{"formula": "HfSnSe4", "sg": "P21/m", "case": "freestanding sheet, 2 layers", "xc": "MS-B86bl", "E_vac − E_CBM [eV]": 5.0}
{"formula": "Ba2Se3", "sg": "I41md", "case": "(110)-oriented surface, 12.8 Å film", "xc": "HSE", "E_vac − E_CBM [eV]": 3.1}
{"formula": "Pb2SeTe", "sg": "Pmmn", "case": "(100)-oriented surface, 13.3 Å film", "xc": "r²SCAN", "E_vac − E_CBM [eV]": 3.8}
{"formula": "GaAlCl4", "sg": "P21/c", "case": "(001)-oriented surface, 4.7 Å film", "xc": "HSE12", "E_vac − E_CBM [eV]": 2.0}
{"formula": "Mo2N3", "sg": "Cm", "case": "(010)-oriented surface, 8.5 Å film", "xc": "HSE", "E_vac − E_CBM [eV]": 4.1}
{"formula": "Li3NbO4", "sg": "I4/mmm", "case": "(100) surface, 6.1 Å film", "xc": "HSE", "E_vac − E_CBM [eV]": 3.8}
{"formula": "Cs3Rb3Bi2", "sg": "P3m1", "case": "(11-20) surface, 12.9 Å film", "xc": "HSE", "E_vac − E_CBM [eV]": 2.1}
{"formula": "alpha-MgCl2", "case": "freestanding sheet, 4 layers", "xc": "HSE06+D3", "E_vac − E_CBM [eV]": 1.9}
{"formula": "Po2Bi2S", "sg": "R-3m", "case": "freestanding sheet, 2 layers", "xc": "HSE06+D3", "E_vac − E_CBM [eV]": 4.3}
{"formula": "MgCd2Zn2Se5", "sg": "R3m", "case": "(11-20) surface, 4.1 Å film", "xc": "GGA-PBEsol", "E_vac − E_CBM [eV]": 3.6}
{"formula": "CsNaPtAs2", "sg": "Cmcm", "case": "(100)-oriented surface, 6.8 Å film", "xc": "HSE", "E_vac − E_CBM [eV]": 0.8}
{"formula": "AuSn4Sb3", "sg": "Pmn21", "case": "(010)-oriented surface, 8.0 Å film", "xc": "rMS-RPBEl", "E_vac − E_CBM [eV]": 4.1}
{"formula": "AgGaS2", "sg": "Pmn21", "case": "(100)-oriented surface, 3.9 Å film", "xc": "r²SCAN", "E_vac − E_CBM [eV]": 3.4}
{"formula": "LiVSe2", "sg": "R3m", "case": "(11-20)-oriented surface, 10.1 Å film", "xc": "r²SCAN", "E_vac − E_CBM [eV]": 4.4}
{"formula": "Li2Ba2ThS5", "sg": "C2/m", "case": "(100)-oriented surface, 12.0 Å film", "xc": "HSE", "E_vac − E_CBM [eV]": 2.5}
{"formula": "SrHOBr", "sg": "P63mc", "case": "(11-20)-oriented surface, 4.1 Å film", "xc": "WC", "E_vac − E_CBM [eV]": 1.1}
{"formula": "ThNI", "sg": "P4/nmm", "case": "freestanding sheet, 3 layers", "xc": "MS2", "E_vac − E_CBM [eV]": 3.2}
{"formula": "Li5CuO4", "case": "(100)-cut slab, about 10 Å thick (on the ordered crystal's own axes)", "xc": "HISS", "E_vac − E_CBM [eV]": 2.5}
{"formula": "LaLuO3", "sg": "P3m1", "case": "(11-20)-oriented surface, 3.7 Å film", "xc": "r²SCAN", "E_vac − E_CBM [eV]": 1.3}
{"formula": "RbSrCl2Br", "sg": "P4/mbm", "case": "(101) surface, 7.0 Å film", "xc": "rMS-RPBEl", "remark": "doubtful: the cells may differ in a second way, such as a distortion that only some of them made, so their differences needn't come from the stated change", "E_vac − E_CBM [eV]": 1.1}
{"formula": "BeZn2SeTe2", "sg": "P3m1", "case": "(11-20) surface, 6.1 Å film", "xc": "HSE", "E_vac − E_CBM [eV]": 3.5}
{"formula": "Mg3S2Se", "sg": "Cc", "case": "(010) surface, 6.1 Å film", "xc": "DFT-LDA", "E_vac − E_CBM [eV]": 3.5}
{"formula": "BaBi2O4", "sg": "R-3m", "case": "freestanding sheet, 3 layers", "xc": "HSE06+D3", "E_vac − E_CBM [eV]": 1.7}
{"formula": "Rb2CdF2Cl2", "sg": "I4/mmm", "case": "(100)-oriented surface, 4.6 Å film", "xc": "r²SCAN", "E_vac − E_CBM [eV]": 1.9}